First-principles data

Within HSE06+D3, a nanosheet of CaS2C2O6F6 (R-3, no. 148) (2 ML) is found to have an ionization potential of 9.35 eV.

CsBr3(11-20) surface (R-3m, no. 166) (12.8 Å thin film) was studied in HSE, where its ionization potential equals 7.08 eV.